| crystal | case | theory | remark | log10 of the bimolecular rate constant in cm³/(molecule·s) at 100 °C (high-pressure limit) | log10 of the bimolecular rate constant in cm³/(molecule·s) at 200 °C (high-pressure limit) | log10 of the bimolecular rate constant in cm³/(molecule·s) at 300 °C (high-pressure limit) | log10 of the bimolecular rate constant in cm³/(molecule·s) at 400 °C (high-pressure limit) |
|---|---|---|---|---|---|---|---|
| reaction SiBr4(g) + SiH4(g) → SiH3SiBr3(g) + HBr(g) | - | transition-state theory with Eckart tunneling on CCSD(T)//ωB97X-D3(BJ) | not checked against measurements; its basis overbinds saddles with such heavy atoms, so the barrier is probably too low | -48.6 | -41.0 | -35.9 | -32.3 |
| the gas-phase reaction MoO2Br2 + SiH3OH → MoO2(OSiH3)Br + HBr | second reactant: a molecular model of a lone silanol, in its smallest model; surface modeled: silica | transition-state theory with Eckart tunneling on PBE0-D3(BJ)//ωB97X-D3(BJ) | not checked against measurements | -19.5 | -18.5 | -17.8 | -17.3 |
| gas-phase reaction Si(CH3)3(NHSi(CH3)3) + cyclo[OSiH2OSiH2OSiH2] → Si(CH3)3(NHSiH2OSiH2OSiH2OSi(CH3)3) | second reactant: a molecular model of a siloxane ring of three Si; surface modeled: silica | transition-state theory with Eckart tunneling on PW6B95-D3(BJ)//ωB97X-D3(BJ) | not checked against measurements | -31.2 | -28.2 | -26.2 | -24.8 |
| gas-phase reaction SiCl(CH3)3 + cyclo[OSiH2OSiH2OSiH2OSiH2] → Si(CH3)3(OSiH2OSiH2OSiH2OSiH2Cl) | second reactant: a molecular model of a siloxane ring of four Si; surface modeled: silica | transition-state theory with Eckart tunneling on r²SCAN-D4//ωB97X-D3(BJ) | not checked against measurements | -36.6 | -32.3 | -29.4 | -27.3 |
| formation of Mo(N(CH3)2)Cl4 and SiH3Cl from MoCl5 and SiH3N(CH3)2 by gas-phase ligand exchange | - | transition-state theory with Eckart tunneling on PBE0-D3(BJ)//ωB97X-D3(BJ) | not checked against measurements; overstated, as the saddle lies below the reactants | -17.8 | -17.6 | -17.4 | -17.3 |
| Al(C2H5)3 + AlH3 → AlH(C2H5)2 + AlH2(C2H5) (gas-phase ligand exchange) | - | transition-state theory with Eckart tunneling on CCSD(T)//ωB97X-D3(BJ) | not checked against measurements; in ωB97M-V at 300 °C it's limited by collisions, so only an upper bound; overstated, as the saddle lies below the reactants; the pair may be trapped as a complex | -9.4 | -9.3 | -9.5 | -9.8 |
| reaction IrH(CO)4(g) + SiH4(g) → Ir(SiH3)(CO)4(g) + H2(g) | - | transition-state theory with Eckart tunneling on ωB97M-V//ωB97X-D3(BJ) | not checked against measurements | -47.1 | -40.0 | -35.3 | -31.9 |
| the gas-phase ligand exchange Pt(MeCp)(CH3)3 + Al(CH3)2Cl → Pt(MeCp)(CH3)2Cl + Al(CH3)3 | - | transition-state theory with Eckart tunneling on r²SCAN-D4//ωB97X-D3(BJ) | not checked against measurements | -25.9 | -23.8 | -22.4 | -21.4 |